{"compound": "Mg3FePt12", "space_group": "#123", "method": "r2SCAN meta-GGA", "remark": "the magnetic order is undecided", "magnetic moment [μB/atom]": 0.00}
{"compound": "SmNi4Si", "space_group": "Cmmm", "method": "r2SCAN meta-GGA", "density [g/cm³]": 8.43, "energy above competing phases [meV/atom]": -53, "states at Fermi level [per eV per atom]": 0.62}
{"compound": "Y5TaN6", "space_group": "C2/c", "method": "r2SCAN meta-GGA", "density [g/cm³]": 7.20, "energy above competing phases [meV/atom]": 29, "cohesive energy [eV/atom]": 6.60, "states at Fermi level [per eV per atom]": 0.20}
{"compound": "Bi4Ti3O12", "space_group": "I4/mmm", "system": "(101) surface", "method": "r2SCAN meta-GGA", "remark": "a learned potential puts a cut that couldn't be used 0.13 J/m² lower; the crystal distorts in a learned potential", "semilocal electron affinity [eV]": 3.40, "semilocal ionisation energy [eV]": 5.33}